Simulation summary

crystal & space group & system & theory & remark & result & experimental value \\
\hline
KNa2VO4 & - & (100) film, about 14 Å thick (on the ordered crystal's own axes) & DFT-HSE06 & - & ionization energy 7.20 eV & - \\
TaSn2 & P6222, no. 180 & (0001) surface plane, 4.9 Å thick layer & optPBE-vdW & - & density of states within about 0.2 eV of the Fermi level 0.883 states/eV per atom & - \\
Y3Ta6ON11 & Amm2, no. 38 & dopants close together & DFT-HSE06 & doubtful: it includes the strain energy of another functional's geometry & interaction energy of the pair (negative for attraction) 0.092 eV & - \\
BaSr2Ag3O6 & C2/m, no. 12 & - & DFT-HSE06 & - & formation energy -1.38 eV per atom & - \\
Ta2O5 (tantalum pentoxide) & Cmmm, no. 65 & Ir on the Ta site, 1 out of 8 & DFT-r2SCAN & - & computed widest gap near the Fermi level 1.154 eV; computed gap between filled and empty levels 0.502 eV & undoped Ta2O5 (phase not stated): band gap = 4.0 eV \\
Ca4SnP & P4/mmm & (101) surface, 12.3 Å film & DFT-PBEsol & - & work function 2.10 eV & - \\
InGa6P3As4 & P1 & neutral Ga vacancy (site 6 of 6), 28-atom cell, from the pure elements & MS2 & doubtful: it includes the strain energy of another functional's geometry & formation energy 3.89 eV & - \\
CsLiTiF6 & P312, no. 149 & (11-20) surface plane, 10.6 Å thick layer & MS-B86bl & - & ionization energy 6.59 eV & - \\